tetragonal Co3Ir4Ru (110) in P4/mmm, film 5.6 angstroms in thickness / r2SCAN (remark: doubtful) / mean density of states in a window of roughly ±0.2 eV centred on EF 0.995 states/eV per atom / spin polarization around the Fermi energy -21.82 % / maximum site-projected spin moment 2.158 Bohr magnetons
tetragonal Ir8Mo (100) in I4/mmm, film 12.2 angstroms in thickness / PBEsol / mean density of states in a window of roughly ±0.2 eV centred on EF 1.065 states/eV per atom
CoNi2Cu in R-3m, (11-20) surface, 4.9 Å film / HSE06 (remark: doubtful: the run may have ended in a false, metastable or unconverged electronic or spin state) / mean density of states in a window of roughly ±0.2 eV centred on EF 0.276 states/eV per atom / spin polarization around the Fermi energy 20.56 % / maximum site-projected spin moment 2.280 Bohr magnetons
tetragonal Nb3Si2 (100) in P4/mbm, film 6.7 angstroms in thickness / optB88-vdW / mean density of states in a window of roughly ±0.2 eV centred on EF 1.058 states/eV per atom
tetragonal ZnRh3Hf4 (100) in I4/mmm, film 9.2 angstroms in thickness / PBEsol / mean density of states in a window of roughly ±0.2 eV centred on EF 0.672 states/eV per atom
Fe2CoNi3 in Cmmm, (010) surface, 15.7 Å film / r2SCAN / mean density of states in a window of roughly ±0.2 eV centred on EF 0.653 states/eV per atom / spin polarization around the Fermi energy -57.52 % / maximum site-projected spin moment 3.263 Bohr magnetons
tetragonal In4PdY5 (101) in P4/mmm, film 6.9 angstroms in thickness / HSE06 / mean density of states in a window of roughly ±0.2 eV centred on EF 0.556 states/eV per atom
trigonal AlZnPd4Zr2 in P-3m1 / vdW-DF3-opt2 / mean density of states in a window of roughly ±0.2 eV centred on EF 0.639 states/eV per atom